When dissolved Hf in CoSi2 [Fm-3m] (rich limits set by the pure elements or spontaneous vacancies, ignoring other compounds) is calculated with PBEsol on r2SCAN geometries (remark: the same calculation in r2SCAN missed its lab check; this route is in doubt), the Q (V_Co mechanism, equilibrium, Co-rich, from the most stable site) is 7.23 eV and the activation energy for Co-vacancy-mediated diffusion at equilibrium under Si-rich conditions, referenced to the most stable site is 2.89 eV.